First-principles data

When Se2 Sn1 Ta1 [P-6m2, #187] is calculated with PBEsol, the volume per atom is 23 Å3/atom. When Cu2ZnGeS2Te2 [P1] is calculated with PBEsol, the volume per atom is 22 Å3/atom. When Cu3 Sb1 Te4 [Fmm2, #42] is calculated with PET-OMat-S (machine-learned potential), the volume per atom is 29 Å3/atom. We ran r²SCAN+SOC on Pt1 Ru2 W1 [Cmcm, #63] and found that its volume per atom is 14 Å3/atom. We ran r2SCAN on Cs2PbGe2Te4 [C2/m] and found that its volume per atom is 38 Å3/atom. When MgZn2HgSTe3 [Amm2] is calculated with PET-MAD-S 1.6 (machine-learned potential), the volume per atom is 29 Å3/atom. We ran vdW-DF3-opt1 on Sr3Pt [P6322] and found that its volume per atom is 40 Å3/atom. When B4 Co3 Rh5 Zn4 [P1, #1] is calculated with PBEsol, the volume per atom is 11 Å3/atom. We ran r2SCAN on Bi2 Cu1 Pt1 [P-3m1, #164] and found that its volume per atom is 22 Å3/atom. We ran LDA on Ag6 Mg7 Rh2 Sc1 [I4mm, #107] and found that its volume per atom is 16 Å3/atom. When Al1 Ga1 N2 Sc4 [P-6m2, #187] is calculated with PBEsol, the volume per atom is 16 Å3/atom. When Bi1 O4 Se2 Y3 [Amm2, #38] is calculated with r2SCAN, the volume per atom is 18 Å3/atom. When Cu4 Fr3 Rb1 [Pmmm, #47] is calculated with HSE06, the volume per atom is 44 Å3/atom. We ran r2SCAN on Ru4Rh5 [I4/mmm] and found that its volume per atom is 14 Å3/atom. When TiBi [P213] is calculated with PET-MAD-S 1.6 (machine-learned potential), the volume per atom is 22 Å3/atom. We ran PBEsol on Co4 Nb1 W1 [F-43m, #216] and found that its volume per atom is 12 Å3/atom. We ran PBEsol on Al3 Nb2 Pt1 [P63/mmc, #194] and found that its volume per atom is 15 Å3/atom. We ran r²SCAN+SOC on Hf1 In1 Zr4 [P2/m, #10] and found that its volume per atom is 23 Å3/atom. When Ge2 Pd1 Ti2 [P4/mbm, #127] is calculated with PBEsol, the volume per atom is 15 Å3/atom. When Mo1 N2 Na4 O1 S1 [P1, #1] is calculated with PBEsol, the volume per atom is 17 Å3/atom. We ran EAM (force field) on Co1 Ni1 Ta1 [I4mm, #107] (remark: doubtful: it relaxed to a cell whose proportions differ from the given one's by over 8%) and found that its volume per atom is 13 Å3/atom. When Cu4 La3 S4 Te4 Y1 [P1, #1] is calculated with PET-MAD-S 1.6+D3(BJ) (machine-learned potential), the volume per atom is 23 Å3/atom. When Bi1 La2 Te1 [R-3m, #166] is calculated with PBEsol, the volume per atom is 34 Å3/atom. We ran PBEsol on As4 Fe4 P3 Sb1 [Cm, #8] and found that its volume per atom is 14 Å3/atom.